Calculated properties

CdNi2Cl6 in P-31m by r²SCAN+U+rVV10 → theoretical monolayer bandgap E_g 3.41 eV, theoretical lowest spin-allowed direct gap of the isolated layer 3.76 eV